## tetragonal CaRh2Al2 (P4/nmm), (100) surface plane, film thickness 6.4 Å
r2SCAN results
electronic density of states near the Fermi level (within about 0.2 eV): 0.429 states/eV per atom

## trigonal IrPt2 (P-3m1), (10-10) surface plane, film thickness 16.7 Å
HSE06 results
remark: doubtful: it includes the strain energy of another functional's geometry
E_surf: 2.05 J m⁻²